crystal & symmetry & theory & visible light transmittance of a film 10 nm thick [%] & quasi-static Q_LSPR (−ε1/ε2) at 633 nm & reflectivity at 633 nm [%] & variation of reflectance R with polarisation at 633 nm [points] & mean imaginary relative permittivity ε″ due to interband transitions in the 800–2500 nm range & average 700–1350 nm optical absorption per particle volume for a small spherical nanoparticle in water [μm² per μm³] \\
\hline
tetragonal PbBi₄Sb₄Se & I4, No. 79 & r2SCAN+rVV10 & 11 & 0.61 & 81 & 14 & 88.4 & 1.2 \\
rhombohedral ordered ScTe₀.₅S₀.₅ & R3m, No. 160 & DFT (r2SCAN) & 44 & 0.00 & 44 & 9 & 32.3 & 7.9 \\